Simulation summary

Compound & Case & Method & Remark & Result \\
\hline
(101) α-cristobalite SiO2 bearing 4.9 Si-H bonds per nm² & etch step (*O)3SiH + HF(g) + H2O(g) → (*O)2SiHF + *OH + H2O(g) (HF breaking the Si-O back bond, with H2O as the proton's relay), A_cell = 1.63 nm² & RPBE//r²SCAN+rVV10 & not checked against measurements & ΔE_ads of the co-adsorbed reactant pair (negative if favorable) -0.25 eV; reaction energy from separated reactants to separated products 0.51 eV; overall reaction energy at the best site identified (reactants and products both separated) -0.07 eV; final-state energy relative to the separated reactants (products still adsorbed) 0.37 eV \\
amorphous Si3N4 with 4.3 F and 4.3 NH per nm² & etch step (*N)2(*NH)SiF + HF(g) + NH3(g) → (*N)2SiF2···*NH2 + NH3(g) (HF adding across the Si-N back bond (to *NH), with NH3 as the proton's relay), at the Si that starts bonded to F at 1.59, N at 1.69, N at 1.80 and N at 1.84 Å, 1.16 nm² cell & HSE06-D3(BJ)//r²SCAN+rVV10 & not checked against measurements; one patch of a glass that a learned potential made; one site of one small amorphous model; the surface is metastable, as it has a lower form & ΔE_ads of the co-adsorbed reactant pair (negative if favorable) -1.38 eV \\
(110)-oriented germanium in which every top surface atom carries one H atom & etch step (*Ge)(*GeH)2Ge(OH) + H2O(g) + NH3(g) → (*GeH)2Ge(OH)2 + *GeH + NH3(g) (H2O breaking the Ge-Ge back bond, with NH3 as the proton's relay), A_cell = 1.36 nm² & RPBE//r²SCAN+rVV10 & not checked against measurements & ΔE_ads of the co-adsorbed reactant pair (negative if favorable) -0.34 eV; reaction energy from separated reactants to separated products 0.55 eV; final-state energy relative to the separated reactants (products still adsorbed) 0.56 eV; energy required to desorb the volatile reaction product -0.01 eV \\